First-principles data

Crystal & Case & Theory & Remark & Electron energy at the peak of the ionization cross section [eV] \\
\hline
gaseous SnFI3 & name: fluorotriiodotin & binary-encounter-Bethe (BEB) theory on G0W0 levels//ωB97X-D3(BJ) & not checked against measurements & 58 \\
gaseous 1-C4H8 & name: 1-butene & binary-encounter-Bethe (BEB) theory on G0W0 levels//ωB97X-D3(BJ) & not checked against measurements & 72 \\